| crystal | case | method | remark | thermochemical threshold energy at 0 K [eV] |
|---|---|---|---|---|
| gas-phase ion-pair formation e⁻ + RhCp(CNMe) → RhCp⁺ + CNMe⁻ (as loosely held pieces) + e⁻ | CNMe: methyl isocyanide | r2SCAN-D4//ωB97X-D3(BJ) | not checked against measurements; a ground state's spin is unsure | 8.85 |
| the gas-phase dissociative electron attachment e⁻ + Rh(C5Me5)(cod) → Rh(cod) + C5Me5⁻ | cod: 1,5-cyclooctadiene | r2SCAN-D4//ωB97X-D3(BJ) | not checked against measurements | 2.66 |
| formation of the ScCl2⁺/F⁻ ion pair in electron collisions with free ScFCl2 molecules | - | ωB97M-V//ωB97X-D3(BJ) | not checked against measurements | 10.52 |
| gas-phase ion-pair formation e⁻ + Si(vinyl)F2 → Si(vinyl)F⁺ + F⁻ + e⁻ | - | r2SCAN-D4//ωB97X-D3(BJ) | not checked against measurements | 10.48 |
| gas-phase dissociative electron attachment e⁻ + Si(NEt2) → Si⁻ + NEt2 | - | ωB97M-V//ωB97X-D3(BJ) | not checked against measurements | 2.60 |
| gas-phase reaction e + BH(OH2) → B(OH2) + H⁺ + 2e | - | PBE0-D3(BJ)//ωB97X-D3(BJ) | not checked against measurements; a structure keeps a stray imaginary mode; the neutral has a lower form | 17.10 |
| dissociative electron attachment to gas-phase SiH2(CF3) producing SiH2⁻ and CF3 | - | r2SCAN-D4//ωB97X-D3(BJ) | not checked against measurements | 1.39 |
| the gas-phase dissociative ionization e⁻ + SiMe2(NH2)2 → SiMe(NH2)2⁺ + CH3 + 2 e⁻ | - | B2GP-PLYP-D3(BJ)//ωB97X-D3(BJ) | not checked against measurements | 9.24 |
| gas-phase dissociative ionization e⁻ + MoO(acac)2 → MoO(acac) + acac⁺ (rearranged) + 2 e⁻ | acac: acetylacetonato | PBE0-D3(BJ)//ωB97X-D3(BJ) | not checked against measurements; a ground state's spin is unsure | 12.51 |
| the gas-phase dissociative ionization e⁻ + SnCl2(SMe2) → SnCl2 + Me2S⁺ + 2 e⁻ | - | PBE0-D3(BJ)//ωB97X-D3(BJ) | not checked against measurements | 9.36 |
| gas-phase DEA reaction WF2(NH2) + e⁻ → WF(NH2)⁻ + F | - | B2GP-PLYP-D3(BJ)//ωB97X-D3(BJ) | not checked against measurements; a ground state's spin is unsure | 4.97 |
| gas-phase dissociative electron attachment e⁻ + YMe3 → YMe2⁻ + CH3 | - | CCSD(T)//ωB97X-D3(BJ) | not checked against measurements | 1.69 |
| the gas-phase dissociative ionization e⁻ + BMe(NEtMe) → BMe⁺ + NEtMe + 2 e⁻ | - | CCSD(T)//ωB97X-D3(BJ) | not checked against measurements | 12.90 |
| the gas-phase ion-pair formation e⁻ + MoOBr4 → MoOBr3⁺ + Br⁻ + e⁻ | - | PBE0-D3(BJ)//ωB97X-D3(BJ) | not checked against measurements | 6.46 |
| formation of the HfF⁺/H⁻ ion pair in electron collisions with free HfHF molecules | - | CCSD(T)//ωB97X-D3(BJ) | not checked against measurements | 9.13 |
| gas-phase ion-pair formation e⁻ + MoMeF3 → MoF3⁻ + CH3⁺ + e⁻ | - | r2SCAN-D4//ωB97X-D3(BJ) | not checked against measurements; a ground state's spin is unsure | 11.24 |
| gas-phase dissociative ionization e⁻ + RhMe(CO)2 → RhMe(CO)⁺ + CO + 2 e⁻ | - | r2SCAN-D4//ωB97X-D3(BJ) | not checked against measurements | 9.64 |
| the gas-phase dissociative ionization e⁻ + CrH2 → CrH⁺ + H + 2 e⁻ | - | B2GP-PLYP-D3(BJ)//ωB97X-D3(BJ) | not checked against measurements | 9.54 |
| gas-phase electron-impact dissociative ionization RuH2(PF3)3 + e⁻ → RuH2(PF3)2⁺ (rearranged) + PF3 + 2e⁻ | - | r2SCAN-D4//ωB97X-D3(BJ) | not checked against measurements | 10.21 |
| gas-phase reaction e + Rh(SiH3)(CO) → SiH3⁺ + Rh(CO) + 2e | - | ωB97M-V//ωB97X-D3(BJ) | not checked against measurements; unsure, as CCSD(T) disagrees | 10.67 |
| GeBrI⁺ + I + 2e⁻ channel in electron ionization of gaseous GeBrI2 | - | ωB97M-V//ωB97X-D3(BJ) | not checked against measurements | 10.13 |
| the gas-phase ion-pair formation e⁻ + Hf(EtCp)(NMe2)2 → Hf(EtCp)(NMe2)⁺ (rearranged) + NMe2⁻ + e⁻ | - | r2SCAN-D4//ωB97X-D3(BJ) | not checked against measurements | 8.47 |
| gas-phase dissociative electron attachment e⁻ + W(OMe)2 → W(OMe)⁻ + OCH3 | - | CCSD(T)//ωB97X-D3(BJ) | not checked against measurements; a ground state's spin is unsure | 4.39 |
| loss of F⁻ from RhF6 on gas-phase electron attachment to leave neutral RhF5 | - | B2GP-PLYP-D3(BJ)//ωB97X-D3(BJ) | not checked against measurements | -1.18 |
| gas-phase dissociative ionization e⁻ + PH2(SiMe3) → PH2⁺ + SiMe3 + 2 e⁻ | - | CCSD(T)//ωB97X-D3(BJ) | not checked against measurements | 13.00 |
| gas-phase dissociative electron attachment e⁻ + GeCl2(NEtMe) → GeCl2 + NEtMe⁻ | - | PBE0-D3(BJ)//ωB97X-D3(BJ) | not checked against measurements | 0.74 |
| gas-phase dissociative ionization e⁻ + iBu → CH3CH(CH)CH3⁺ (rearranged) + H + 2 e⁻ | parent molecule: isobutyl radical | PBE0-D3(BJ)//ωB97X-D3(BJ) | not checked against measurements | 10.09 |
| formation of the CO⁺/MoH⁻ ion pair in electron collisions with free MoH(CO) molecules | - | CCSD(T)//ωB97X-D3(BJ) | not checked against measurements; a ground state's spin is unsure; spin-contaminated | 14.27 |
| gas-phase ion-pair formation e⁻ + HfF4(SMe2) → HfF4⁻ + Me2S⁺ + e⁻ | - | PBE0-D3(BJ)//ωB97X-D3(BJ) | not checked against measurements | 8.78 |
| MoCl3⁺ + Br + 2e⁻ channel in electron ionization of gaseous MoCl3Br | - | r2SCAN-D4//ωB97X-D3(BJ) | not checked against measurements | 11.85 |
| formation of the NH3⁺/SiF4⁻ ion pair in electron collisions with free SiF4(NH3) molecules | - | ωB97M-V//ωB97X-D3(BJ) | not checked against measurements | 10.80 |
| gas-phase reaction e + RuF(NH2) → Ru(NH2) + F⁺ + 2e | - | PBE0-D3(BJ)//ωB97X-D3(BJ) | not checked against measurements | 22.37 |